Simulation summary

indium zinc oxide (amorphous, 1 In per 3 Zn), O atom (bonded to 1 In and 3 Zn; 3.54 Å from the defect) at interstitial H (charge -1; as H on metal; nearest metals Zn at 1.6 Å, Zn at 1.7 Å, Zn at 2.8 Å, Zn at 3.1 Å and Zn at 3.2 Å)
functional: r2SCAN meta-GGA
remark: not checked against measurements; a learned potential made the glass; usually not the lowest form at this charge; includes a lasting rearrangement of the glass; without the cell's charged background, about 0.2 eV higher per unit of positive charge; with the core hole its sign may differ
initial-state O 1s binding-energy shift (relative to its element's mean in the defect-free film): 0.08 eV
initial-state O 1s binding-energy shift (relative to the same atom without the defect): -0.12 eV

bare GaAs(110), F atom (bonded to C; 3.6 Å above the adsorbate-free surface's top heavy atom; one of 3 alike) of intact adsorbed hexafluoroacetylacetone (enol), coverage 0.74 per nm²
functional: PBEsol ΔSCF on r2SCAN+rVV10 geometries
remark: not checked against measurements
core-level F 1s binding-energy shift (relative to F bonded to C in gaseous Hhfac, F-C 1.35 Å): -2.13 eV

Be/Ge co-doped rocksalt AlN with 16.7% Be and 16.7% Ge on the cation sites, stress-free, one quasi-random Al32Be8Ge8N48 cell
functional: r2SCAN+rVV10
remark: not checked against measurements
lattice constant a: 4.037 Å

NiSi (space group Pnma, No. 62), random distribution of Cl on the Si sublattice, 3.1 per 100 lattice sites, or 6% of the Si sites
functional: LDA on PBEsol geometries
density of states at the Fermi level: 0.33 states/(eV atom)

C substituting for Si at the coincidence interface of C54 TiSi2(001) with Ti-terminated TiN(111), one solute atom per 1.38 nm², matched at 7:19 surface cells, rotated by 4.2°, TiN strained by -3.1% and -3.6%, with a the shortest axis and c the longest
functional: DFT (PBEsol)
remark: not checked against measurements; an idealized interface, with no sites tried inside the TiN; the host has moments that may be an artifact; the interface was relaxed in a higher electronic state; the solute relaxes over 1 Å off that site
segregation energy from its most stable form, off the lattice sites beside an empty Si site, in bulk TiSi2 (negative if bound) (most stable site): -2.30 eV

reaction Sc(Me-amd)Cp2* → ScCp2* + Me-amd* on Al/Sc-terminated Al3Sc(111) precovered with 10.3 Sc per nm², 2.03 nm² cell, Me-amd: N,N'-dimethylacetamidinate
functional: rev-vdW-DF2
remark: this method missed its lab check on clean surfaces' barriers; the barrier may be far too high, as the path may not begin at the reactant's lowest pose; it binds differently on the clean surface; the clean surface's value is doubtful
energy of the transition state less that on the clean surface, both relative to the gas: -2.05 eV

R3m InGaZnO4 with Ti substituted for 4% of the Zn atoms (4.9×10²⁰ cm⁻³), crystal with Ga and Zn in separate layers, periodic array of neutral dopants, at the undoped r2SCAN lattice, no spin-orbit coupling
functional: r2SCAN meta-GGA
remark: the same calculation in HSE06 missed its lab check
optical effective mass along c (undoped host with as many electrons in rigid bands): 0.424 m_e
optical effective mass perpendicular to c (undoped host with as many electrons in rigid bands): 0.411 m_e

AlN, substitutional K on the Al site (KAl), charge +1, spin 3/2, about C3v symmetry, nucleus: Al with 4 N at 1.86 to 1.89 Å, 1.89 Å from the atom with the most spin, mean of 6 alike
functional: PBEsol on HSE06 geometries
remark: a state with opposed spins is lower; the ground state is unsure; the isotropic part lacks core polarization
isotropic ²⁷Al hyperfine coupling a: -7.16 MHz
axial ²⁷Al hyperfine coupling b (A∥ = a + 2b): 0.19 MHz